Simulation summary

When La2GaAl in R3m is calculated with rVV10, the ΔHf is -0.31 eV/atom.

We ran r2SCAN+rVV10 on Y₃Pt₂CuAl₃ in P-62m and found that its density of states N(E) averaged over approximately EF ± 0.2 eV is 0.571 states/eV per atom.

We ran PBEsol on Ca₂Pd₃Ga in R-3m and found that its elastic stiffness c33 is 177.8 GPa, its elastic stiffness c44 is 24.25 GPa, its ν_VRH is 0.324, its vL (polycrystal) is 4.613 km s⁻¹, its transverse elastic wave velocity in the polycrystal is 2.353 km s⁻¹ and its Debye temperature (elastic) is 297.8 K.

When TiSn in P6₃/mmc is calculated with TM, the V/N is 21.5 A^3/atom.

When NbPt₂S₂Se₄ in P3m1 is calculated with rVV10 (remark: without LO-TO splitting), the highest-frequency Γ mode without LO–TO splitting is 315 1/cm.

When CaZnOS (calcium zinc oxysulfide) in P6₃mc (-1.5% uniaxial deformation along [11-20]) is calculated with r²SCAN, the strain averaged over the two transverse directions is 0.467 %.

When La2CoRh2Ni in C2/m is calculated with PBEsol (remark: without LO-TO splitting), the highest-frequency Γ mode without LO–TO splitting is 247 1/cm.

When PtPdTe₄ in P-3m1 is calculated with PBEsol, the V/N is 24.1 A^3/atom.

We ran HSE06 on Sn₂PbSiO₈ in Imm2 (remark: doubtful: it includes the strain energy of another functional's geometry) and found that its ΔHf is -1.60 eV/atom.

When ordered Mo₁.₅W₀.₅O₃ in R3 is calculated with PBEsol, the ΔHf is -1.78 eV/atom.

We ran HSE06 on Mg2Sc2MoWO8 in C2/m (remark: not the ground state) and found that its theoretical bandgap energy is 1.83 eV.

When AgZnSn in F-43m is calculated with r²SCAN, the unit-cell parameter a is 6.344 Å, the calculated density is 7.595 g/cm^3 and the average nearest-neighbor distance ⟨dNN⟩ is 2.747 Å.

When Ni₂As in P4/nmm is calculated with PBEsol, the ΔHf is -0.26 eV/atom.

When Co₂Si (dicobalt silicide) in Fm-3m is calculated with r2SCAN+rVV10, the density of states N(E) averaged over approximately EF ± 0.2 eV is 1.245 states/eV per atom, the Fermi-surface average of vF is 3.181 10⁵ m/s, the spin polarisation in the vicinity of the Fermi level is -56.13 % and the max. atomic spin moment ms is 0.437 μ_B.

When L12 VPt₃ (-1.5% uniaxial deformation along [001]) is calculated with HSE06, the lowest zone-center optical phonon frequency (negative if imaginary) is 121.1 1/cm.

We ran PET-OMAD-S (machine-learned potential) on ordered CuGa₀.₅Al₀.₅O₂ in Pmma and found that its lowest zone-center optical phonon frequency (negative if imaginary) is 57.63 1/cm, its average lattice thermal conductivity at 300 K is 18.97 W m-1 K-1 and its isotopically pure lattice thermal conductivity κ_pure at 300 K, averaged over x, y and z is 19.21 W m-1 K-1.

We ran r²SCAN on CaGa2Te4 in Cccm and found that its calculated density is 5.125 g/cm^3, its average nearest-neighbor distance ⟨dNN⟩ is 2.739 Å, its unit-cell parameter a is 6.760 Å, its b-axis lattice constant is 11.48 Å, its lattice parameter c is 11.52 Å and its avg. distance from Ga to its 4 NNs is 2.643 Å.

We ran HSE06 on La₂Co₂PbSi in P4mm and found that its net spin moment is 0.63 Bohr magnetons per atom.

When Ga4PAsSb2 in Amm2 is calculated with TASK, the electron effective mass m* is 0.09 m₀.

We ran PBEsol+U on ordered Mg₀.₁₂₅Cd₀.₈₇₅S₀.₁₂₅Se₀.₈₇₅ in P3m1 and found that its directionally averaged hole effective mass (harmonic mean) is 0.243 m₀.

When Sc2MoZn5 in I4mm is calculated with PET-OMat-S (machine-learned potential), the ΔHf is -0.15 eV/atom.

When Rb₄HCl₂Br in P2/m (-0.5% uniaxial deformation along [100]) is calculated with HSE06, the lowest zone-center optical phonon frequency (negative if imaginary) is 36.05 1/cm.

We ran PET-OMat-S (machine-learned potential) on Sr₂AuP in R-3m and found that its ΔHf is -0.92 eV/atom.

We ran r²SCAN on SrSnF₆ in P312 and found that its theoretical bandgap energy is 6.60 eV.